Calculations on MnFeNiGa (space group F-43m, no. 216) with SCAN yield a mean atomic volume of 11.6 Å³ per atom.

Calculations on MgRuO4 (space group Pnc2, no. 30) ((001) plane strained biaxially by +0.8%) with LDA yield a mean atomic volume of 10.2 Å³ per atom.